Relaxed structures from a DFT study of these cases:
- Rh in place of one Al atom in the top plane of the Al/Sc-terminated Al3Sc(111) surface
- Rh in place of one Al atom 2.5 Å below the Al/Sc-terminated Al3Sc(111) surface
- Rh in place of one Al atom 4.9 Å below the Al/Sc-terminated Al3Sc(111) surface

They can include metastable forms, forms that only their symmetry keeps from distorting, and reference structures, such as a clean host or a free molecule. Many lattices were held, and may come from another functional. Learned potentials proposed many of the starting structures, and made any amorphous part.

A slab (53 Al, 1 Rh and 18 Sc atoms), relaxed in rev-vdW-DF2 with the first 24 atoms held:
72
Lattice="10.0212 0 0 -5.0106 8.6786 0 0 0 25.3" pbc="T T F"
Sc 3.34 0 5.5
Al 8.351 0 5.5
Al 0.835 1.446 5.5
Al 5.846 1.446 5.5
Sc -1.67 2.893 5.5
Al 3.34 2.893 5.5
Al 0.835 4.339 5.5
Al 5.846 4.339 5.5
Al -1.67 5.786 5.5
Sc 3.34 5.786 5.5
Al -4.176 7.232 5.5
Al 0.835 7.232 5.5
Al 1.67 0 7.862
Sc 6.681 0 7.862
Al -0.835 1.446 7.862
Al 4.176 1.446 7.862
Sc 1.67 2.893 7.862
Al 6.681 2.893 7.862
Al -0.835 4.339 7.862
Al 4.175 4.339 7.862
Sc -3.34 5.786 7.862
Al 1.67 5.786 7.862
Al -0.835 7.232 7.862
Al 4.175 7.232 7.862
Sc 0.001 0.003 10.241
Al 5.012 0.004 10.24
Al 7.518 1.45 10.235
Al 2.504 1.454 10.241
Al 0.008 2.892 10.238
Sc 5.013 2.895 10.241
Al 2.508 4.34 10.239
Al 7.511 4.345 10.237
Sc 0 5.786 10.24
Al 5.017 5.788 10.242
Al -2.506 7.235 10.239
Al 2.508 7.235 10.24
Sc 3.337 0.008 12.622
Al 8.363 0.003 12.607
Al 0.832 1.444 12.622
Al 5.842 1.459 12.607
Sc -1.665 2.902 12.607
Al 3.339 2.898 12.613
Al 0.844 4.335 12.603
Al 5.845 4.336 12.621
Al -1.678 5.791 12.604
Sc 3.348 5.787 12.622
Al -4.172 7.234 12.613
Al 0.829 7.223 12.605
Sc 1.661 8.662 14.934
Al 1.684 0.006 15.036
Al 4.146 1.444 15.02
Al 9.149 1.468 15.026
Sc 1.664 2.906 14.972
Al 6.718 2.871 15.027
Al -0.831 4.346 14.978
Al 4.174 4.354 15.035
Sc -3.326 5.786 14.972
Al 1.712 5.772 15.014
Al 4.188 7.205 15.02
Al -0.868 7.261 15.014
Rh 7.474 1.373 17.069
Sc 9.996 0.015 17.349
Sc 5.036 2.879 17.348
Sc -0.01 5.769 17.288
Al 5.039 0.006 17.422
Al -0.123 2.862 17.417
Al 7.551 4.217 17.416
Al 2.495 7.26 17.423
Al 2.501 1.438 17.51
Al 2.525 4.377 17.544
Al 5.004 5.778 17.509
Al -2.484 7.268 17.545

A slab (53 Al, 1 Rh and 18 Sc atoms), relaxed in rev-vdW-DF2 with the first 24 atoms held:
72
Lattice="10.0212 0 0 -5.0106 8.6786 0 0 0 25.3" pbc="T T F"
Sc 3.34 0 5.5
Al 8.351 0 5.5
Al 0.835 1.446 5.5
Al 5.846 1.446 5.5
Sc -1.67 2.893 5.5
Al 3.34 2.893 5.5
Al 0.835 4.339 5.5
Al 5.846 4.339 5.5
Al -1.67 5.786 5.5
Sc 3.34 5.786 5.5
Al -4.176 7.232 5.5
Al 0.835 7.232 5.5
Al 1.67 0 7.862
Sc 6.681 0 7.862
Al -0.835 1.446 7.862
Al 4.176 1.446 7.862
Sc 1.67 2.893 7.862
Al 6.681 2.893 7.862
Al -0.835 4.339 7.862
Al 4.175 4.339 7.862
Sc -3.34 5.786 7.862
Al 1.67 5.786 7.862
Al -0.835 7.232 7.862
Al 4.175 7.232 7.862
Al 5.015 0 10.24
Al 7.516 1.446 10.236
Al 2.51 1.452 10.232
Al 0.011 2.894 10.234
Sc 5.008 2.894 10.243
Al -2.51 4.349 10.234
Al 2.512 4.343 10.23
Sc 0.005 5.793 10.248
Al 5.013 5.792 10.232
Al -2.505 7.24 10.23
Al 2.503 7.236 10.24
Sc -5.009 8.677 10.243
Sc 3.338 0.007 12.617
Al 0.85 1.447 12.604
Al 5.846 1.433 12.612
Sc -1.661 2.909 12.573
Al 3.339 2.891 12.622
Al 0.861 4.33 12.595
Al 5.839 4.352 12.604
Al -1.69 5.803 12.595
Sc 3.348 5.787 12.617
Al 5.845 7.23 12.622
Al 3.33 8.673 12.612
Al 0.838 7.236 12.651
Al -0.756 4.476 14.841
Al -0.763 1.346 14.859
Al 6.558 2.905 14.858
Al 4.157 1.438 15.039
Sc 1.647 2.891 14.99
Al 4.157 4.362 15.046
Al 1.714 5.782 15.038
Sc 6.691 5.764 14.99
Al 4.178 7.212 15.039
Al -0.859 7.267 15.037
Al -3.311 8.675 15.046
Sc 6.717 0.062 15.073
Rh -1.634 2.956 16.495
Sc 9.911 0.142 17.306
Sc 5.189 2.868 17.306
Sc -0.061 5.681 17.289
Al 2.495 7.131 17.42
Al -0.082 8.619 17.419
Al 2.57 1.386 17.522
Al 2.578 4.382 17.51
Al 4.926 5.811 17.521
Al -2.505 7.316 17.509
Al 0.411 2.91 17.863
Al -2.696 4.704 17.862

A slab (53 Al, 1 Rh and 18 Sc atoms), relaxed in rev-vdW-DF2 with the first 24 atoms held:
72
Lattice="10.0212 0 0 -5.0106 8.6786 0 0 0 25.3" pbc="T T F"
Sc 3.34 0 5.5
Al 8.351 0 5.5
Al 0.835 1.446 5.5
Al 5.846 1.446 5.5
Sc -1.67 2.893 5.5
Al 3.34 2.893 5.5
Al 0.835 4.339 5.5
Al 5.846 4.339 5.5
Al -1.67 5.786 5.5
Sc 3.34 5.786 5.5
Al -4.176 7.232 5.5
Al 0.835 7.232 5.5
Al 1.67 0 7.862
Sc 6.681 0 7.862
Al -0.835 1.446 7.862
Al 4.176 1.446 7.862
Sc 1.67 2.893 7.862
Al 6.681 2.893 7.862
Al -0.835 4.339 7.862
Al 4.175 4.339 7.862
Sc -3.34 5.786 7.862
Al 1.67 5.786 7.862
Al -0.835 7.232 7.862
Al 4.175 7.232 7.862
Sc 0.008 0.002 10.243
Al 2.509 1.448 10.233
Al 7.513 1.441 10.225
Al 0.012 2.896 10.244
Sc 5.008 2.901 10.243
Al 2.499 4.341 10.24
Al -2.509 4.352 10.244
Al 5.01 5.79 10.233
Al -2.501 7.228 10.24
Al 2.504 7.232 10.236
Al 0 8.678 10.237
Sc -0.003 5.781 10.255
Al 8.355 0.003 12.604
Al 0.838 1.448 12.617
Al 5.846 1.451 12.604
Al 3.328 2.902 12.603
Sc 8.339 2.873 12.562
Al 5.844 4.343 12.617
Sc 3.331 5.79 12.611
Al -4.162 7.226 12.603
Al 0.839 7.241 12.606
Sc -1.663 8.674 12.612
Al 0.77 4.352 12.714
Al -1.627 5.736 12.715
Sc 6.69 0.016 14.928
Al 4.181 1.407 15.001
Al -0.843 1.584 14.992
Sc 1.706 2.869 14.975
Al 6.802 2.956 14.992
Rh -0.808 4.389 15.008
Al 4.152 4.372 14.998
Al 1.616 5.753 15.01
Sc 6.641 5.805 14.975
Al -0.837 7.17 15.01
Al 4.137 7.218 15.001
Al -3.302 8.675 14.998
Sc -0.003 0.026 17.257
Sc 5.033 2.904 17.257
Al -0.036 2.952 17.355
Al -2.439 4.34 17.356
Sc 0.005 5.796 17.363
Al 5.007 0.014 17.455
Al 2.538 1.44 17.478
Al 7.516 1.449 17.471
Al 2.547 4.36 17.522
Al 4.987 5.812 17.478
Al 2.518 7.236 17.455
Al -2.51 7.28 17.522

A slab (53 Al, 1 Rh and 18 Sc atoms), relaxed in rev-vdW-DF2 with the first 24 atoms held:
72
Lattice="10.0212 0 0 -5.0106 8.6786 0 0 0 25.3" pbc="T T F"
Sc 3.34 0 5.5
Al 8.351 0 5.5
Al 0.835 1.446 5.5
Al 5.846 1.446 5.5
Sc -1.67 2.893 5.5
Al 3.34 2.893 5.5
Al 0.835 4.339 5.5
Al 5.846 4.339 5.5
Al -1.67 5.786 5.5
Sc 3.34 5.786 5.5
Al -4.176 7.232 5.5
Al 0.835 7.232 5.5
Al 1.67 0 7.862
Sc 6.681 0 7.862
Al -0.835 1.446 7.862
Al 4.176 1.446 7.862
Sc 1.67 2.893 7.862
Al 6.681 2.893 7.862
Al -0.835 4.339 7.862
Al 4.175 4.339 7.862
Sc -3.34 5.786 7.862
Al 1.67 5.786 7.862
Al -0.835 7.232 7.862
Al 4.175 7.232 7.862
Al 5.021 0.004 10.241
Al 7.522 1.447 10.234
Al 2.503 1.458 10.241
Al -0.005 2.901 10.224
Sc 4.997 2.87 10.186
Al 2.503 4.344 10.234
Sc -0.008 5.791 10.237
Al -2.503 7.235 10.234
Al 2.515 7.232 10.224
Sc -5.002 8.675 10.237
Al 7.45 4.346 10.328
Al 5.05 5.732 10.328
Sc 3.349 0.014 12.604
Al 8.363 0.009 12.597
Al 0.858 1.431 12.603
Al 5.853 1.585 12.589
Sc -1.608 2.869 12.606
Al 3.457 2.968 12.589
Al 0.837 4.354 12.597
Rh 5.862 4.367 12.608
Al -1.766 5.737 12.61
Sc 3.288 5.828 12.606
Al 5.852 7.124 12.609
Al 0.81 7.244 12.603
Sc 6.681 0.027 14.926
Sc 1.694 2.906 14.926
Al 6.677 2.962 14.877
Al 4.237 4.37 14.877
Al 1.697 0.017 14.987
Al 4.161 1.421 15
Al -0.856 1.5 15.019
Al -0.832 4.321 15.002
Sc -3.319 5.823 15.021
Al 1.728 5.794 15.02
Al 4.159 7.226 15.002
Al -0.834 7.263 14.986
Sc 5.018 2.905 17.245
Sc 0.005 0.01 17.283
Sc 0.007 5.795 17.283
Al -2.478 4.295 17.44
Al 4.958 5.787 17.439
Al 5.01 0.018 17.48
Al 2.521 1.454 17.481
Al 7.537 1.473 17.498
Al -0.001 2.901 17.503
Al 2.518 4.371 17.498
Al 2.513 7.236 17.503
Al -2.472 7.289 17.484
